Calculated properties

Calculations on cobalt palladium silicide (CoPd3Si8) (#65) with DFT (r2SCAN) yield a formation enthalpy of -0.22 eV atom⁻¹.

With PET-OMat-S (machine-learned potential), we obtain for ScTi3Sb2P2 (P3m1) a formation enthalpy of -0.97 eV atom⁻¹.

With OFR2, we obtain for In7N2P4As (R3m) (remark: doubtful: it includes the strain energy of another functional's geometry) a formation enthalpy of -0.12 eV atom⁻¹.

Calculations on ordered Cs0.4Na0.6H (#12) with DFT (r2SCAN) yield a formation enthalpy of -0.24 eV atom⁻¹.

Calculations on tungsten titanium molybdenum sulfide (WTiMoS6) (#156) with rVV10 yield a formation enthalpy of -1.04 eV atom⁻¹.

Calculations on intermetallic MgLaPtAu (#160) with hybrid DFT (HSE06) (remark: doubtful: it includes the strain energy of another functional's geometry) yield a formation enthalpy of -0.94 eV atom⁻¹.

With DFT (r2SCAN), we obtain for Mg3HgSe2Te2 (R3m) a formation enthalpy of -1.01 eV atom⁻¹.

With BEEF-vdW, we obtain for intermetallic YPd (#63) a formation enthalpy of -0.90 eV atom⁻¹. Experimentally, YPd (phase not stated) has a formation enthalpy of -190 kJ/mol (298 K, high temperature calorimetry).

Calculations on AlGa3PAs3 (#25) with WC (remark: doubtful: it includes the strain energy of another functional's geometry) yield a formation enthalpy of -0.37 eV atom⁻¹.

Calculations on In2AlNAs2 (P3m1) with hybrid DFT (HSE06) (remark: doubtful: it includes the strain energy of another functional's geometry) yield a formation enthalpy of -0.14 eV atom⁻¹.

With RPA@r²SCAN, we obtain for VRe (Pm-3m) a formation enthalpy of -0.37 eV atom⁻¹.

Calculations on ZrLuPSe (#160) with SCAN+rVV10 yield a formation enthalpy of -1.64 eV atom⁻¹.

Calculations on Ti8LiPtCu2 (C2/m) with DFT (r2SCAN) yield a formation enthalpy of -0.21 eV atom⁻¹.

Calculations on AgHS (Aem2) with RPA@r²SCAN yield a formation enthalpy of -0.15 eV atom⁻¹.

With DFT (PBEsol), we obtain for RbPS3 (#71) a formation enthalpy of -0.71 eV atom⁻¹.

Calculations on AlSbO4 (Cmmm) with DFT-LDA yield a formation enthalpy of -2.43 eV atom⁻¹.